Simulation summary

HSE predicts that a (111) film of CmPd3 (thickness ≈ 7 Å, Zr substituted for the outermost Cm) has a work function of 4.7 eV.

r²SCAN gives a (11-20) film of BaCu2Al (about 13 Å thick (on the ordered crystal's own axes)) a work function of 3.1 eV.

GGA-PBEsol gives a PtZrGe(010) slab (Pnma, no. 62) (t_film = 4.0 Å) a work function of 4.5 eV.

r²SCAN predicts that a GaCoZr2(010) slab (P21/m, no. 11) (t_film = 7.5 Å) has a work function of 3.9 eV.

r²SCAN gives a Sn5Se5S(100) slab (C2/m, no. 12) (t_film = 12.2 Å) a work function of 5.3 eV.

HISS predicts that a (001) film of SnLa2O (around 9 Å in thickness, indices relative to the ordered structure's axes, outermost La exchanged for Lu) (remark: doubtful: this k-mesh is coarse for a metal) has a work function of 3.8 eV.

HSE predicts that an Ag3Rh2Mg4(10-10) slab (P-3m1, no. 164) (t_film = 7.7 Å) has a work function of 3.8 eV.

rMS-RPBEl gives an InPt2Ba(10-10) slab (P63/mmc, no. 194) (t_film = 12.0 Å) a work function of 3.3 eV.